Within r2SCAN meta-GGA, YGaN2 (Pmc21, No. 26) is found to have a hole mass (harmonic mean over directions) of 1.054 m_e. Al4Ga3As7 (R3m, No. 160) (shear strain of +1.5% between the [1-100] and [0001] directions) was studied in r2SCAN meta-GGA, where its hole mass (harmonic mean over directions) equals 0.199 m_e. PbSi4C5 (R3m) was studied in GFN1-xTB (tight binding), where its hole mass (harmonic mean over directions) equals 1.483 m_e, its shear modulus (Hill average) equals 113.5 GPa, its Young's modulus (Hill average) equals 281.3 GPa, its elastic constant C11 equals 348.9 GPa and its elastic constant C12 equals 112.0 GPa. LiBaLaTeO6 (F-43m) (at 8 GPa) was studied in r2SCAN meta-GGA (remark: doubtful), where its hole mass (harmonic mean over directions) equals 1.255 m_e.